Relaxed structures from a DFT study of Sc on Si's site at the Si core of the basal 30° Shockley partial in SiC (P63mc)

They can include metastable forms and reference structures, such as a clean host or a free molecule. Learned potentials proposed many of the starting structures, and made any amorphous part.

The defect in the perfect supercell (C448ScSi447, charge +1, net moment 0.7 μB), relaxed in r2SCAN:
896
Lattice="18.6574 -20.1532 -1.5388 18.6574 20.1532 1.5388 0 0 12.3107" pbc="T T T"
Si 17.769 -17.624 -0.002
C 17.768 -15.731 0
Si 15.991 -15.112 -0.001
Si 21.325 -15.111 -0.001
C 15.991 -13.224 0
C 21.324 -13.223 0
Si 14.215 -12.594 -0.001
Si 19.546 -12.593 -0.001
Si 24.877 -12.594 -0.001
C 14.215 -10.7 0
C 19.546 -10.699 0
C 24.876 -10.7 0
Si 10.663 -10.078 0
Si 15.992 -10.076 0
Si 21.323 -10.076 0
Si 26.653 -10.077 0
C 10.664 -8.19 -0.001
C 15.993 -8.188 0
C 21.322 -8.188 0
C 26.652 -8.189 0
Si 7.113 -7.561 -0.001
Si 12.441 -7.558 0
Si 17.77 -7.557 0
Si 23.099 -7.557 0
Si 28.428 -7.559 0
C 7.118 -5.667 -0.003
C 12.442 -5.664 -0.001
C 17.77 -5.663 -0.001
C 23.099 -5.663 0
C 28.427 -5.664 0
Si 5.343 -5.041 -0.003
Si 10.666 -5.04 -0.002
Si 15.993 -5.039 -0.001
Si 21.322 -5.039 -0.001
Si 26.65 -5.039 0
Si 31.98 -5.04 -0.001
C 5.367 -3.152 -0.017
C 10.669 -3.151 -0.001
C 15.994 -3.151 0
C 21.322 -3.151 0
C 26.649 -3.151 0
C 31.976 -3.152 -0.002
Si 3.586 -2.525 -0.001
Si 8.892 -2.52 -0.003
Si 14.218 -2.52 -0.001
Si 19.546 -2.519 -0.001
Si 24.873 -2.52 0
Si 30.2 -2.519 -0.001
C 3.561 -0.623 0.001
C 8.889 -0.625 -0.001
C 14.217 -0.625 0
C 19.546 -0.625 0
C 24.875 -0.625 0
C 30.203 -0.625 0
C 35.536 -0.623 -0.004
Si 5.335 0.001 0
Si 10.665 -0.001 0
Si 15.994 -0.002 0
Si 21.322 -0.001 0
Si 26.651 -0.001 0
C 18.566 16.941 1.385
Si 18.658 -20.117 1.537
Si 20.437 -17.625 1.537
C 15.103 -15.738 1.539
C 20.435 -15.731 1.539
Si 18.656 -15.11 1.539
C 13.327 -13.226 1.539
C 18.657 -13.223 1.539
C 23.989 -13.224 1.54
Si 16.88 -12.593 1.538
Si 22.212 -12.593 1.538
C 11.551 -10.702 1.538
C 16.881 -10.699 1.539
C 22.211 -10.699 1.539
Si 13.328 -10.077 1.539
Si 18.658 -10.076 1.539
Si 23.988 -10.076 1.539
C 8 -8.192 1.538
C 13.328 -8.189 1.538
C 18.658 -8.188 1.538
C 23.987 -8.188 1.539
C 29.317 -8.19 1.539
Si 9.776 -7.559 1.539
Si 15.105 -7.557 1.539
Si 20.434 -7.557 1.539
Si 25.764 -7.558 1.539
C 9.779 -5.665 1.538
C 15.106 -5.663 1.538
C 20.434 -5.663 1.538
C 25.763 -5.663 1.538
C 31.092 -5.664 1.539
Si 8.003 -5.041 1.537
Si 13.329 -5.039 1.538
Si 18.658 -5.039 1.538
Si 23.986 -5.039 1.538
Si 29.315 -5.04 1.538
C 8.009 -3.153 1.538
C 13.331 -3.151 1.538
C 18.658 -3.151 1.539
C 23.986 -3.151 1.539
C 29.313 -3.151 1.538
Si 6.233 -2.522 1.536
Si 11.554 -2.52 1.538
Si 16.882 -2.519 1.538
Si 22.21 -2.519 1.538
Si 27.537 -2.52 1.538
Si 32.861 -2.518 1.535
C 6.225 -0.625 1.538
C 11.553 -0.625 1.538
C 16.881 -0.625 1.539
C 22.21 -0.625 1.539
C 27.539 -0.625 1.539
C 32.868 -0.624 1.538
C 0.889 -0.455 1.54
Si 2.669 0.025 1.537
Si 8 -0.001 1.539
Si 13.329 -0.001 1.539
Si 18.658 -0.001 1.539
Si 23.987 -0.001 1.539
Si 29.316 0 1.539
Si 34.647 0.001 1.533
C 2.683 1.915 1.538
C 7.999 1.888 1.538
C 13.328 1.887 1.538
C 18.658 1.887 1.538
C 23.987 1.887 1.538
C 29.317 1.888 1.538
C 34.649 1.889 1.538
Si 4.451 2.532 1.538
Si 9.775 2.519 1.539
Si 15.105 2.518 1.539
Si 20.435 2.518 1.539
Si 25.764 2.518 1.539
Si 31.094 2.52 1.538
C 4.449 4.425 1.538
C 9.774 4.413 1.538
C 15.104 4.412 1.538
C 20.435 4.412 1.538
C 25.765 4.412 1.538
C 31.095 4.414 1.538
Si 7.997 5.038 1.538
Si 13.327 5.036 1.538
Si 18.657 5.035 1.538
Si 23.988 5.036 1.538
Si 29.318 5.037 1.538
C 7.996 6.927 1.539
C 13.326 6.924 1.539
C 18.658 6.923 1.538
C 23.989 6.924 1.538
C 29.319 6.925 1.538
Si 11.549 7.556 1.538
Si 16.88 7.554 1.538
Si 22.212 7.554 1.538
Si 27.542 7.556 1.538
C 16.88 9.448 1.538
C 22.213 9.448 1.538
C 11.549 9.45 1.539
C 27.543 9.45 1.538
Si 13.325 10.073 1.539
Si 18.658 10.071 1.538
Si 23.992 10.07 1.537
C 13.324 11.962 1.539
C 18.657 11.959 1.536
C 23.994 11.956 1.534
Si 15.101 12.591 1.538
Si 20.436 12.594 1.537
C 15.101 14.488 1.538
C 20.435 14.488 1.538
Si 18.646 15.101 1.508
Si 16.864 17.629 1.506
C 18.648 -18.234 1.554
Si 17.764 -17.618 3.085
C 17.765 -15.728 3.082
Si 15.989 -15.11 3.078
Si 21.323 -15.112 3.077
C 15.991 -13.223 3.078
C 21.323 -13.224 3.078
Si 14.214 -12.594 3.077
Si 19.546 -12.593 3.077
Si 24.877 -12.594 3.078
C 14.215 -10.7 3.077
C 19.546 -10.699 3.078
C 24.876 -10.7 3.078
Si 10.663 -10.078 3.078
Si 15.993 -10.076 3.078
Si 21.323 -10.076 3.078
Si 26.653 -10.077 3.078
C 10.664 -8.19 3.077
C 15.993 -8.188 3.077
C 21.322 -8.188 3.077
C 26.652 -8.189 3.077
Si 7.113 -7.561 3.078
Si 12.441 -7.558 3.078
Si 17.77 -7.557 3.078
Si 23.099 -7.557 3.078
Si 28.428 -7.559 3.078
C 7.118 -5.667 3.079
C 12.442 -5.664 3.077
C 17.77 -5.663 3.077
C 23.099 -5.663 3.077
C 28.427 -5.664 3.077
Si 5.343 -5.042 3.076
Si 10.666 -5.04 3.077
Si 15.993 -5.039 3.077
Si 21.322 -5.039 3.077
Si 26.65 -5.039 3.077
Si 31.978 -5.041 3.078
C 5.37 -3.154 3.094
C 10.669 -3.151 3.078
C 15.994 -3.151 3.077
C 21.322 -3.151 3.077
C 26.649 -3.151 3.077
C 31.975 -3.151 3.077
Si 3.596 -2.524 3.071
Si 8.893 -2.52 3.078
Si 14.218 -2.52 3.077
Si 19.546 -2.519 3.077
Si 24.873 -2.519 3.077
Si 30.198 -2.519 3.076
C 3.561 -0.623 3.076
C 8.889 -0.625 3.077
C 14.217 -0.625 3.077
C 19.546 -0.625 3.077
C 24.875 -0.625 3.077
C 30.203 -0.625 3.077
C 35.534 -0.621 3.081
Si 5.337 0.001 3.077
Si 10.665 -0.001 3.078
Si 15.994 -0.002 3.078
Si 21.322 -0.001 3.078
Si 26.651 -0.001 3.078
Si 31.98 0.001 3.077
C 5.336 1.891 3.077
C 10.664 1.887 3.077
C 15.993 1.887 3.077
C 21.323 1.887 3.077
C 26.652 1.887 3.077
C 31.982 1.889 3.077
Si 7.111 2.52 3.078
Si 12.44 2.518 3.078
Si 17.77 2.518 3.078
Si 23.099 2.518 3.078
Si 28.429 2.519 3.077
Si 33.76 2.521 3.077
C 7.11 4.415 3.078
C 12.439 4.412 3.077
C 17.769 4.412 3.077
C 23.1 4.412 3.077
C 28.43 4.413 3.077
Si 5.333 5.042 3.077
Si 10.662 5.037 3.077
Si 15.992 5.035 3.077
Si 21.323 5.035 3.076
Si 26.653 5.037 3.077
Si 31.983 5.038 3.077
C 10.661 6.925 3.077
C 15.992 6.923 3.077
C 21.323 6.923 3.077
C 26.654 6.924 3.077
Si 8.884 7.557 3.077
Si 14.214 7.555 3.077
Si 19.546 7.554 3.076
Si 24.877 7.555 3.077
Si 30.207 7.557 3.077
C 14.214 9.449 3.078
C 19.547 9.448 3.077
C 24.878 9.448 3.077
C 8.884 9.452 3.078
Si 10.66 10.075 3.078
Si 15.991 10.071 3.077
Si 21.325 10.072 3.077
Si 26.655 10.073 3.078
C 15.99 11.96 3.077
C 21.327 11.96 3.076
Si 12.436 12.594 3.078
Si 17.767 12.586 3.073
Si 23.113 12.581 3.077
C 17.766 14.486 3.075
C 23.126 14.461 3.077
Si 15.988 15.112 3.077
Si 21.359 15.103 3.07
C 21.507 16.942 3.076
C 15.986 17.003 3.076
Sc 19.509 17.594 3.15
Si 18.655 -20.147 4.621
C 18.655 -18.26 4.618
Si 20.435 -17.632 4.616
C 15.101 -15.737 4.617
C 20.434 -15.737 4.616
Si 18.657 -15.11 4.618
C 13.326 -13.226 4.616
C 18.658 -13.222 4.617
C 23.989 -13.226 4.616
Si 16.88 -12.593 4.616
Si 22.212 -12.594 4.616
C 11.551 -10.702 4.616
C 16.881 -10.699 4.616
C 22.211 -10.7 4.616
Si 13.328 -10.077 4.617
Si 18.658 -10.076 4.617
Si 23.988 -10.076 4.617
C 8 -8.191 4.617
C 13.328 -8.189 4.616
C 18.658 -8.188 4.616
C 23.987 -8.188 4.616
C 29.316 -8.19 4.616
Si 9.777 -7.559 4.617
Si 15.105 -7.557 4.617
Si 20.434 -7.557 4.617
Si 25.763 -7.558 4.617
C 9.779 -5.665 4.617
C 15.106 -5.663 4.616
C 20.434 -5.663 4.616
C 25.763 -5.663 4.616
C 31.091 -5.665 4.616
Si 8.004 -5.04 4.617
Si 13.33 -5.039 4.616
Si 18.658 -5.039 4.616
Si 23.986 -5.039 4.615
Si 29.313 -5.04 4.616
C 8.013 -3.152 4.622
C 13.331 -3.151 4.616
C 18.658 -3.151 4.616
C 23.986 -3.151 4.616
C 29.312 -3.151 4.616
Si 6.24 -2.519 4.623
Si 11.555 -2.52 4.616
Si 16.882 -2.519 4.616
Si 22.21 -2.519 4.616
Si 27.536 -2.519 4.616
Si 32.84 -2.516 4.625
C 0.888 -0.619 4.619
C 6.226 -0.624 4.618
C 11.553 -0.625 4.616
C 16.882 -0.625 4.616
C 22.21 -0.625 4.616
C 27.539 -0.625 4.616
C 32.866 -0.624 4.618
Si 2.674 0.001 4.614
Si 8.002 0 4.617
Si 13.329 -0.001 4.617
Si 18.658 -0.001 4.617
Si 23.987 -0.001 4.617
Si 29.315 0 4.617
Si 34.644 0.005 4.621
C 2.666 1.89 4.615
C 8 1.889 4.617
C 13.328 1.887 4.616
C 18.658 1.887 4.616
C 23.987 1.887 4.616
C 29.317 1.888 4.616
C 34.646 1.892 4.619
Si 4.445 2.521 4.615
Si 9.776 2.519 4.617
Si 15.105 2.518 4.617
Si 20.435 2.518 4.616
Si 25.764 2.518 4.616
Si 31.094 2.52 4.617
C 4.443 4.416 4.615
C 9.774 4.413 4.616
C 15.104 4.412 4.616
C 20.435 4.412 4.616
C 25.765 4.412 4.616
C 31.095 4.414 4.616
Si 7.997 5.038 4.616
Si 13.327 5.036 4.616
Si 18.658 5.035 4.615
Si 23.988 5.036 4.615
Si 29.318 5.037 4.615
C 7.997 6.927 4.617
C 13.326 6.924 4.616
C 18.658 6.923 4.616
C 23.989 6.924 4.616
C 29.319 6.926 4.616
Si 11.549 7.556 4.616
Si 16.88 7.553 4.615
Si 22.212 7.554 4.615
Si 27.542 7.556 4.616
C 16.88 9.448 4.616
C 22.213 9.448 4.616
C 11.548 9.45 4.616
C 27.543 9.45 4.616
Si 13.325 10.073 4.617
Si 18.658 10.069 4.616
Si 23.992 10.07 4.618
C 13.324 11.962 4.616
C 18.657 11.96 4.617
C 23.994 11.956 4.619
Si 15.1 12.59 4.616
Si 20.44 12.587 4.615
C 15.1 14.487 4.618
C 20.437 14.487 4.614
Si 18.642 15.038 4.641
Si 16.808 17.645 4.643
C 18.486 16.881 4.909
Si 17.768 -17.63 6.157
C 17.768 -15.736 6.155
Si 15.991 -15.113 6.155
Si 21.323 -15.114 6.155
C 15.992 -13.225 6.155
C 21.323 -13.225 6.155
Si 14.215 -12.595 6.155
Si 19.547 -12.592 6.155
Si 24.876 -12.595 6.155
C 14.216 -10.701 6.155
C 19.547 -10.698 6.155
C 24.876 -10.701 6.155
Si 10.663 -10.078 6.156
Si 15.993 -10.076 6.155
Si 21.323 -10.076 6.155
Si 26.652 -10.078 6.156
C 10.664 -8.19 6.155
C 15.993 -8.188 6.155
C 21.323 -8.188 6.155
C 26.651 -8.189 6.155
Si 7.111 -7.559 6.155
Si 12.441 -7.558 6.155
Si 17.77 -7.557 6.155
Si 23.099 -7.557 6.155
Si 28.427 -7.559 6.155
C 7.111 -5.664 6.155
C 12.442 -5.664 6.155
C 17.77 -5.663 6.155
C 23.099 -5.663 6.155
C 28.426 -5.664 6.155
Si 5.335 -5.039 6.154
Si 10.666 -5.039 6.155
Si 15.994 -5.039 6.154
Si 21.322 -5.039 6.154
Si 26.649 -5.039 6.154
Si 31.972 -5.043 6.158
C 5.339 -3.151 6.156
C 10.67 -3.151 6.157
C 15.995 -3.151 6.155
C 21.322 -3.151 6.155
C 26.648 -3.151 6.154
C 31.966 -3.154 6.162
Si 3.565 -2.517 6.157
Si 8.895 -2.519 6.157
Si 14.219 -2.519 6.154
Si 19.546 -2.519 6.155
Si 24.873 -2.519 6.154
Si 30.193 -2.519 6.157
C 3.558 -0.623 6.156
C 8.89 -0.625 6.156
C 14.218 -0.625 6.155
C 19.546 -0.625 6.155
C 24.874 -0.625 6.155
C 30.202 -0.625 6.156
C 35.535 -0.624 6.156
Si 5.336 0.001 6.155
Si 10.665 -0.001 6.156
Si 15.994 -0.002 6.155
Si 21.323 -0.001 6.155
Si 26.65 -0.001 6.155
Si 31.978 0.001 6.158
C 5.332 1.889 6.155
C 10.664 1.887 6.155
C 15.993 1.887 6.155
C 21.323 1.887 6.155
C 26.652 1.887 6.155
C 31.98 1.889 6.156
Si 7.11 2.52 6.155
Si 12.44 2.518 6.155
Si 17.77 2.517 6.155
Si 23.099 2.518 6.155
Si 28.429 2.519 6.155
Si 33.757 2.522 6.157
C 7.109 4.414 6.155
C 12.439 4.412 6.155
C 17.769 4.412 6.155
C 23.1 4.412 6.155
C 28.43 4.413 6.155
Si 5.331 5.039 6.154
Si 10.662 5.037 6.155
Si 15.992 5.035 6.154
Si 21.323 5.035 6.154
Si 26.653 5.037 6.154
Si 31.982 5.039 6.155
C 10.661 6.925 6.155
C 15.992 6.923 6.155
C 21.323 6.923 6.155
C 26.654 6.924 6.155
Si 8.884 7.557 6.155
Si 14.214 7.553 6.155
Si 19.547 7.553 6.154
Si 24.877 7.555 6.155
Si 30.207 7.557 6.155
C 14.212 9.447 6.155
C 19.547 9.448 6.155
C 24.879 9.448 6.156
C 8.884 9.451 6.155
Si 10.66 10.074 6.156
Si 15.989 10.066 6.156
Si 21.325 10.072 6.155
Si 26.656 10.074 6.156
C 15.984 11.953 6.156
C 21.325 11.961 6.155
Si 12.435 12.593 6.155
Si 17.762 12.565 6.164
Si 23.104 12.593 6.155
C 17.747 14.455 6.186
C 23.102 14.489 6.154
Si 15.975 15.102 6.164
Si 21.326 15.113 6.155
C 15.95 16.994 6.186
C 21.329 17.004 6.154
Si 19.562 17.648 6.22
C 18.655 -18.261 7.693
Si 20.434 -17.633 7.696
C 15.101 -15.738 7.693
C 20.434 -15.737 7.694
Si 18.657 -15.11 7.692
C 13.326 -13.226 7.694
C 18.658 -13.223 7.693
C 23.989 -13.226 7.694
Si 16.881 -12.593 7.693
Si 22.212 -12.594 7.693
C 11.551 -10.702 7.694
C 16.881 -10.699 7.694
C 22.211 -10.7 7.694
Si 13.328 -10.077 7.694
Si 18.658 -10.076 7.694
Si 23.988 -10.076 7.694
C 7.999 -8.19 7.693
C 13.329 -8.189 7.694
C 18.658 -8.188 7.694
C 23.987 -8.188 7.694
C 29.315 -8.191 7.694
Si 9.776 -7.558 7.694
Si 15.105 -7.557 7.694
Si 20.434 -7.557 7.694
Si 25.763 -7.558 7.694
C 9.777 -5.664 7.693
C 15.106 -5.663 7.694
C 20.434 -5.663 7.694
C 25.763 -5.663 7.694
C 31.087 -5.667 7.695
Si 8 -5.039 7.693
Si 13.33 -5.039 7.693
Si 18.658 -5.039 7.693
Si 23.986 -5.039 7.694
Si 29.311 -5.04 7.694
C 8.003 -3.151 7.693
C 13.333 -3.151 7.694
C 18.658 -3.151 7.694
C 23.986 -3.151 7.694
C 29.307 -3.152 7.694
Si 6.226 -2.519 7.694
Si 11.557 -2.519 7.693
Si 16.882 -2.519 7.694
Si 22.21 -2.519 7.694
Si 27.533 -2.519 7.694
Si 32.86 -2.52 7.696
C 0.89 -0.622 7.694
C 6.224 -0.624 7.694
C 11.554 -0.625 7.694
C 16.882 -0.625 7.694
C 22.21 -0.625 7.694
C 27.537 -0.625 7.694
C 32.868 -0.625 7.694
Si 2.669 0.002 7.695
Si 8 0 7.694
Si 13.33 -0.001 7.694
Si 18.658 -0.001 7.694
Si 23.987 -0.001 7.694
Si 29.314 0 7.695
Si 34.646 0.001 7.697
C 2.666 1.89 7.694
C 7.998 1.888 7.694
C 13.329 1.887 7.694
C 18.658 1.886 7.694
C 23.987 1.887 7.694
C 29.316 1.888 7.694
C 34.647 1.889 7.694
Si 4.444 2.52 7.694
Si 9.775 2.519 7.694
Si 15.105 2.518 7.694
Si 20.435 2.518 7.694
Si 25.764 2.518 7.694
Si 31.092 2.52 7.695
C 4.443 4.415 7.694
C 9.774 4.413 7.694
C 15.104 4.412 7.694
C 20.435 4.412 7.693
C 25.765 4.412 7.694
C 31.094 4.414 7.694
Si 7.996 5.037 7.693
Si 13.327 5.035 7.694
Si 18.658 5.035 7.693
Si 23.988 5.036 7.693
Si 29.317 5.038 7.693
C 7.996 6.926 7.694
C 13.326 6.923 7.694
C 18.658 6.923 7.694
C 23.989 6.924 7.694
C 29.319 6.926 7.694
Si 11.549 7.555 7.694
Si 16.88 7.552 7.694
Si 22.212 7.555 7.693
Si 27.542 7.556 7.694
C 11.548 9.45 7.694
C 16.88 9.446 7.694
C 22.213 9.449 7.694
C 27.544 9.45 7.694
Si 13.324 10.072 7.695
Si 18.659 10.065 7.696
Si 23.99 10.074 7.694
C 13.322 11.96 7.695
C 18.659 11.953 7.698
C 23.99 11.963 7.694
Si 15.098 12.587 7.697
Si 20.436 12.59 7.695
C 15.091 14.482 7.7
C 20.433 14.487 7.694
Si 18.655 15.102 7.706
C 18.644 16.993 7.727
Si 16.867 17.636 7.706
Si 17.765 -17.62 9.228
C 17.766 -15.728 9.228
Si 15.99 -15.111 9.231
Si 21.323 -15.112 9.232
C 15.991 -13.223 9.232
C 21.323 -13.224 9.232
Si 14.214 -12.594 9.232
Si 19.546 -12.593 9.232
Si 24.877 -12.594 9.232
C 14.215 -10.7 9.233
C 19.546 -10.699 9.233
C 24.876 -10.7 9.232
Si 10.663 -10.078 9.233
Si 15.993 -10.076 9.233
Si 21.323 -10.076 9.233
Si 26.652 -10.078 9.233
C 10.664 -8.19 9.232
C 15.993 -8.188 9.232
C 21.323 -8.188 9.233
C 26.651 -8.189 9.233
Si 7.11 -7.558 9.233
Si 12.441 -7.558 9.233
Si 17.77 -7.557 9.233
Si 23.099 -7.557 9.233
Si 28.427 -7.559 9.233
C 7.111 -5.664 9.232
C 12.442 -5.664 9.232
C 17.77 -5.663 9.233
C 23.099 -5.663 9.233
C 28.426 -5.664 9.234
Si 5.334 -5.039 9.233
Si 10.666 -5.039 9.231
Si 15.994 -5.039 9.232
Si 21.322 -5.039 9.232
Si 26.649 -5.039 9.233
Si 31.975 -5.041 9.231
C 5.338 -3.15 9.231
C 10.67 -3.151 9.231
C 15.995 -3.151 9.233
C 21.322 -3.151 9.233
C 26.648 -3.151 9.233
C 31.966 -3.153 9.228
Si 3.559 -2.519 9.235
Si 8.894 -2.519 9.23
Si 14.219 -2.519 9.232
Si 19.546 -2.519 9.232
Si 24.873 -2.519 9.233
Si 30.195 -2.519 9.23
C 3.557 -0.624 9.232
C 8.89 -0.625 9.232
C 14.218 -0.625 9.233
C 19.546 -0.625 9.233
C 24.874 -0.625 9.233
C 30.202 -0.625 9.232
C 35.536 -0.625 9.232
Si 0 0.003 9.236
Si 5.334 0 9.233
Si 10.665 -0.001 9.233
Si 15.994 -0.002 9.233
Si 21.323 -0.001 9.233
Si 26.65 -0.001 9.233
Si 31.979 0.001 9.233
C 5.332 1.889 9.232
C 10.664 1.887 9.232
C 15.993 1.887 9.233
C 21.323 1.886 9.233
C 26.652 1.887 9.233
C 31.981 1.889 9.232
Si 7.109 2.519 9.233
Si 12.44 2.518 9.233
Si 17.77 2.517 9.233
Si 23.1 2.518 9.233
Si 28.428 2.519 9.233
Si 33.758 2.521 9.233
C 7.109 4.414 9.232
C 12.439 4.412 9.232
C 17.769 4.411 9.232
C 23.1 4.412 9.232
C 28.43 4.413 9.233
Si 5.331 5.038 9.232
Si 10.662 5.037 9.232
Si 15.992 5.035 9.232
Si 21.323 5.035 9.232
Si 26.653 5.037 9.232
Si 31.983 5.039 9.232
C 10.661 6.925 9.233
C 15.992 6.923 9.233
C 21.324 6.923 9.232
C 26.654 6.925 9.232
Si 8.884 7.557 9.232
Si 14.214 7.554 9.232
Si 19.547 7.552 9.232
Si 24.877 7.556 9.232
Si 30.207 7.557 9.232
C 14.214 9.448 9.233
C 19.548 9.444 9.233
C 8.883 9.451 9.233
C 24.878 9.45 9.232
Si 10.659 10.074 9.233
Si 15.991 10.069 9.234
Si 21.325 10.072 9.233
Si 26.655 10.075 9.233
C 15.989 11.957 9.233
C 21.324 11.962 9.232
Si 12.433 12.592 9.234
Si 17.766 12.585 9.235
Si 23.102 12.595 9.233
C 17.762 14.48 9.236
C 23.101 14.49 9.232
Si 15.985 15.109 9.235
Si 21.324 15.114 9.234
C 15.979 16.998 9.236
C 21.328 17.003 9.232
Si 19.553 17.639 9.244
C 18.652 16.998 10.748
Si 18.658 -20.128 10.772
C 18.649 -18.238 10.757
Si 20.435 -17.626 10.772
C 15.103 -15.738 10.771
C 20.435 -15.731 10.77
Si 18.657 -15.111 10.769
C 13.327 -13.226 10.771
C 18.657 -13.223 10.771
C 23.989 -13.224 10.77
Si 16.88 -12.593 10.771
Si 22.212 -12.593 10.771
C 11.551 -10.702 10.771
C 16.881 -10.699 10.772
C 22.211 -10.699 10.771
Si 13.328 -10.077 10.772
Si 18.658 -10.076 10.772
Si 23.988 -10.076 10.772
C 8 -8.191 10.77
C 13.328 -8.189 10.771
C 18.658 -8.188 10.771
C 23.987 -8.188 10.772
C 29.316 -8.19 10.772
Si 9.777 -7.559 10.771
Si 15.105 -7.557 10.772
Si 20.434 -7.557 10.772
Si 25.763 -7.558 10.772
C 9.779 -5.665 10.77
C 15.106 -5.663 10.771
C 20.434 -5.663 10.771
C 25.763 -5.664 10.772
C 31.091 -5.665 10.772
Si 8.003 -5.039 10.769
Si 13.329 -5.039 10.771
Si 18.658 -5.039 10.771
Si 23.986 -5.039 10.771
Si 29.314 -5.04 10.772
C 8.012 -3.151 10.766
C 13.331 -3.151 10.771
C 18.658 -3.151 10.772
C 23.986 -3.151 10.772
C 29.312 -3.151 10.772
Si 6.238 -2.519 10.764
Si 11.555 -2.52 10.77
Si 16.882 -2.519 10.771
Si 22.21 -2.519 10.771
Si 27.536 -2.52 10.772
Si 32.853 -2.519 10.763
C 0.887 -0.623 10.771
C 6.226 -0.624 10.77
C 11.553 -0.625 10.771
C 16.882 -0.625 10.772
C 22.21 -0.625 10.772
C 27.539 -0.625 10.772
C 32.867 -0.624 10.77
Si 2.667 -0.003 10.775
Si 8.001 0 10.771
Si 13.329 -0.001 10.772
Si 18.658 -0.002 10.772
Si 23.987 -0.001 10.772
Si 29.315 -0.001 10.772
Si 34.647 0.002 10.771
C 2.666 1.889 10.772
C 8 1.888 10.771
C 13.328 1.887 10.771
C 18.658 1.886 10.771
C 23.987 1.887 10.771
C 29.317 1.888 10.771
C 34.646 1.891 10.769
Si 4.443 2.52 10.773
Si 9.775 2.519 10.771
Si 15.105 2.518 10.772
Si 20.435 2.517 10.772
Si 25.764 2.518 10.772
Si 31.094 2.52 10.772
C 4.443 4.416 10.772
C 9.774 4.413 10.771
C 15.104 4.412 10.771
C 20.435 4.412 10.771
C 25.765 4.412 10.771
C 31.095 4.414 10.771
Si 7.997 5.038 10.771
Si 13.327 5.035 10.771
Si 18.658 5.035 10.771
Si 23.988 5.036 10.771
Si 29.318 5.037 10.771
C 7.997 6.926 10.771
C 13.326 6.923 10.771
C 18.658 6.923 10.771
C 23.989 6.924 10.771
C 29.319 6.926 10.771
Si 11.549 7.555 10.771
Si 16.88 7.553 10.771
Si 22.212 7.555 10.771
Si 27.542 7.556 10.771
C 11.548 9.45 10.772
C 16.88 9.447 10.772
C 22.213 9.449 10.771
C 27.544 9.45 10.771
Si 13.325 10.072 10.772
Si 18.659 10.068 10.771
Si 23.99 10.074 10.771
C 13.322 11.96 10.771
C 18.659 11.953 10.768
C 23.99 11.963 10.771
Si 15.099 12.589 10.772
Si 20.435 12.593 10.772
C 15.093 14.484 10.77
C 20.433 14.488 10.771
Si 18.654 15.109 10.77
Si 16.873 17.632 10.77
Si 31.98 0 12.309
C 5.336 1.891 12.31
C 10.664 1.887 12.31
C 15.993 1.886 12.31
C 21.323 1.887 12.31
C 26.652 1.887 12.31
C 31.983 1.888 12.31
Si 7.111 2.52 12.31
Si 12.44 2.518 12.311
Si 17.77 2.517 12.311
Si 23.099 2.518 12.311
Si 28.429 2.519 12.311
Si 33.76 2.521 12.31
C 7.11 4.415 12.31
C 12.439 4.412 12.31
C 17.769 4.411 12.31
C 23.1 4.412 12.31
C 28.43 4.413 12.31
Si 5.333 5.042 12.309
Si 10.662 5.037 12.31
Si 15.992 5.035 12.31
Si 21.323 5.035 12.31
Si 26.653 5.036 12.31
Si 31.983 5.038 12.31
C 10.661 6.925 12.311
C 15.992 6.923 12.31
C 21.323 6.923 12.31
C 26.654 6.924 12.31
Si 8.884 7.557 12.31
Si 14.214 7.554 12.31
Si 19.547 7.553 12.31
Si 24.877 7.555 12.309
Si 30.207 7.557 12.31
C 14.213 9.447 12.31
C 19.547 9.447 12.31
C 24.879 9.448 12.309
C 8.884 9.451 12.31
Si 10.66 10.074 12.311
Si 15.989 10.069 12.31
Si 21.325 10.073 12.31
Si 26.656 10.074 12.31
C 15.986 11.954 12.309
C 21.324 11.961 12.309
Si 12.435 12.593 12.311
Si 17.763 12.579 12.303
Si 23.102 12.594 12.31
C 17.755 14.459 12.293
C 23.103 14.489 12.31
Si 15.985 15.11 12.304
Si 21.325 15.117 12.311
C 15.956 16.999 12.293
C 21.326 17.004 12.31
Si 19.536 17.629 12.295
